First-principles data

1. amorphous B0.9Si0.1O1.55 on 4H-SiC: r2SCAN with hybrid band edges (remark: a learned potential made the glass) valence band step from B₀.₉Si₀.₁O₁.₅₅ to 4H-SiC 3.758 eV
2. Al₀.₆Mg₀.₄O₁.₃/GaN interface: dielectric-dependent PBE0 (remark: a learned potential made the glass) theoretical energy gap of the insulator 6.854 eV
3. rhombohedral Ga₂O₃ (0001) on a monoclinic In₂Ge₂O₇ (010) substrate: r2SCAN+rVV10 with HSE06 band edges valence band step from In₂Ge₂O₇ to Ga₂O₃ 0.09 eV, conduction band step from In₂Ge₂O₇ to Ga₂O₃ 0.85 eV
4. cubic Co (110) on orthorhombic La₃TaO₇ (110): r2SCAN+rVV10 closest atomic contact across the interface 1.89 Å, potential step due to the interface dipole 3.33 eV
5. tetragonal Hf₂Ge (101) contact on orthorhombic Ca₂Ga₂O₅ (110): r2SCAN+rVV10 with HSE06 band edges (remark: this method failed a lab check: a barrier's change between two metals on one substrate) n-SBH 0.29 eV, p-SBH 3.72 eV
6. monoclinic MoTe₂ (001) on hexagonal NbN (101̄0): r2SCAN+rVV10 ideal work of separation 0.46 J/m^2, closest atomic contact across the interface 3.29 Å, CPD -0.95 eV
7. C2/m Ta2Te3(20-1) on I-42d AgInS2(101): r2SCAN+rVV10 (remark: this method failed a lab check: work of separation) ideal work of separation 0.32 J/m^2
8. Se solute in Cu: DFT (r2SCAN) dγ_SF/dc -9.558 mJ/m² per at.%, stacking fault energy (SFE) of the pure host 51.074 mJ/m², solute-induced volume change ΔV per solute atom 7.649 Å3
9. La₀.₆Zr₀.₄O₁.₄₆N₀.₁₆/GaN interface: dielectric-dependent PBE0 (remark: a learned potential made the glass) theoretical energy gap of the insulator 4.617 eV
10. cubic AlP (111)B on a cubic AlAs (111)A substrate, coincidence cell 3: r2SCAN+rVV10 (remark: not checked against measurements) valence band step from AlAs to AlP -0.64 eV, conduction band step from AlAs to AlP -0.43 eV
11. Ca₃Au in contact with Ge (001): r2SCAN with HSE06 band edges (remark: this method failed its lab check) n-SBH 0.10 eV, p-SBH 0.55 eV
12. tetragonal AgAlS₂ (103) on tetragonal AgInS₂ (103): r2SCAN+rVV10 work of separation W_sep 1.61 J/m^2, minimum atom–atom separation across the interface 2.25 Å, interface dipole barrier 0.65 eV